DFT results

Within r2SCAN+U+rVV10, Cl8 Cs1 Mn2 Pb1 (space group #147) is found to have a hole mass (in the ab plane) of 6.2 m_e and a hole mass (along c) of 6.7 m_e.
Within r2SCAN, O6 Sc2 U1 (space group #136) is found to have a hole mass (in the ab plane) of 2.9 m_e and a hole mass (along c) of 1.3 m_e.
ordered KBr₀.₇₅Cl₀.₂₅ (space group #65) was studied in r2SCAN+rVV10, where its hole mass (along c) equals 2.5 m_e, its hole mass (along b) equals 5.7 m_e and its hole mass (along a) equals 6.7 m_e.
Fr4 P2 Zn1 (space group #166) was studied in r2SCAN+rVV10, where its hole mass (in the ab plane) equals 1.1 m_e and its hole mass (along c) equals 1.2 m_e.
Ca1 Gd2 Te4 (space group #10) was studied in r2SCAN+rVV10, where its hole mass (at 7° from the normal to the bc plane) equals 0.61 m_e, its hole mass (along b) equals 0.67 m_e and its hole mass (at 7° from c) equals 0.90 m_e.
Rb2BaZn2Se4 (space group C2/m) was studied in r2SCAN+rVV10, where its hole mass (along b) equals 0.40 m_e, its hole mass (at 8° from c) equals 3.0 m_e and its hole mass (at 8° from the normal to the bc plane) equals 8.3 m_e.
Mn3 Rh2 Se8 (space group #12) was studied in r2SCAN, where its hole mass (at 9° from the normal to the ab plane) equals 0.64 m_e, its hole mass (at 9° from a) equals 1.4 m_e and its hole mass (along b) equals 1.7 m_e.
O2 S1 Sm1 Y1 (space group #156) was studied in r2SCAN, where its hole mass (in the ab plane) equals 0.87 m_e and its hole mass (along c) equals 4.9 m_e.
Within r2SCAN+rVV10, C4H16B2N2 (space group P-1) is found to have a hole mass (at 9° from [011]) of 0.73 m_e, a hole mass (at 5° from [01−1]) of 1.6 m_e and a hole mass (at 3° from the normal to the bc plane) of 3.4 m_e.
Ga1 Li1 S2 (space group #33) was studied in r2SCAN, where its hole mass (along a) equals 0.63 m_e, its hole mass (along b) equals 1.9 m_e and its hole mass (along c) equals 2.2 m_e.
C-type InP₃O₉ was studied in r2SCAN, where its hole mass (at 10° from a) equals 5.3 m_e, its hole mass (along b) equals 18 m_e and its hole mass (at 10° from the normal to the ab plane) equals 19 m_e.
Within r2SCAN+rVV10, tellurite (TeO₂) is found to have a hole mass (along b) of 0.79 m_e, a hole mass (along a) of 0.91 m_e and a hole mass (along c) of 2.6 m_e.
Ba5PbS6 (space group C2/m) was studied in r2SCAN+rVV10, where its hole mass (along [10−1]) equals 1.2 m_e, its hole mass (along [101]) equals 11 m_e and its hole mass (along b) equals 23 m_e.
Cl1 Hg1 I2 (space group #1) was studied in r2SCAN+rVV10, where its hole mass (at 19° from [1−10]) equals 1.5 m_e, its hole mass (at 9° from [101]) equals 2.0 m_e and its hole mass (at 21° from [11−1]) equals 15 m_e.
Within r2SCAN+rVV10, S1 Se1 W1 (space group #164) is found to have a hole mass (in the ab plane) of 0.67 m_e and a hole mass (along c) of 1.6 m_e.
Br2 Te1 (space group #1) was studied in r2SCAN+rVV10, where its hole mass (at 8° from the normal to the bc plane) equals 0.80 m_e, its hole mass (at 8° from [011]) equals 2.1 m_e and its hole mass (at 15° from [01−1]) equals 2.8 m_e.
Co1 P1 Se1 (space group #61) was studied in r2SCAN, where its hole mass (along b) equals 0.39 m_e, its hole mass (along c) equals 0.86 m_e and its hole mass (along a) equals 1.1 m_e.
O12 Ti3 Y4 (space group #2) was studied in r2SCAN, where its hole mass (at 14° from [110]) equals 1.9 m_e and its hole mass (at 16° from [1−10]) equals 10 m_e.
Within r2SCAN, Ba3 Er2 F2 O5 (space group #139) is found to have a hole mass (in the ab plane) of 0.88 m_e.
Er2Co(SO4)2(TeO3)2 (space group P-1) was studied in r2SCAN+U, where its hole mass (at 7° from a) equals 6.0 m_e and its hole mass (at 16° from [11−1]) equals 12 m_e.
Nd7S6Cl9 (space group P2/c) was studied in r2SCAN+rVV10, where its hole mass (along c) equals 0.43 m_e.
Within r2SCAN+rVV10, K2DyHoSe4 (space group P2/m) is found to have a hole mass (along b) of 0.50 m_e, a hole mass (along a) of 0.50 m_e and a hole mass (normal to the ab plane) of 3.0 m_e.
Within r2SCAN, Cu4 K2 Se9 Y4 (space group #12) is found to have a hole mass (along b) of 0.35 m_e, a hole mass (at 8° from c) of 1.7 m_e and a hole mass (at 8° from the normal to the bc plane) of 3.1 m_e.
Within r2SCAN, Cr1 Na3 Np2 S6 (space group #12) is found to have a hole mass (along b) of 1.6 m_e, a hole mass (at 4° from the normal to the bc plane) of 1.9 m_e and a hole mass (at 4° from c) of 9.5 m_e.
O12 Rb2 Ru1 U3 (space group #166) was studied in r2SCAN, where its hole mass (in the ab plane) equals 2.8 m_e.
Within r2SCAN, monoclinic BaBiO₃ (space group #12) is found to have a hole mass (along b) of 0.48 m_e, a hole mass (at 2° from c) of 0.49 m_e and a hole mass (at 2° from the normal to the bc plane) of 2.4 m_e.
Within r2SCAN+rVV10, F2 O5 Rb12 (space group #12) is found to have a hole mass (along b) of 4.8 m_e and a hole mass (at 3° from a) of 5.4 m_e.
Within r2SCAN+U, Co1 Mn2 O4 Si1 (space group #8) is found to have a hole mass (along b) of 1.4 m_e, a hole mass (at 7° from a) of 7.8 m_e and a hole mass (at 7° from the normal to the ab plane) of 19 m_e.
Br5 Cs1 K2 Mn1 (space group #140) was studied in r2SCAN+U+rVV10, where its hole mass (in the ab plane) equals 6.2 m_e and its hole mass (along c) equals 2.3 m_e.
Within r2SCAN+U, Ca₂Cr(PO₄)₂·2H₂O (space group #2) is found to have a hole mass (at 7° from a) of 5.0 m_e and a hole mass (at 7° from the normal to the ac plane) of 29 m_e.
Within r2SCAN, Bi4 I2 O5 (space group #4) is found to have a hole mass (along b) of 1.7 m_e and a hole mass (at 4° from [101]) of 9.1 m_e.
Within r2SCAN+rVV10, C₃₃H₂₀ (space group #82) is found to have a hole mass (in the ab plane) of 3.5 m_e.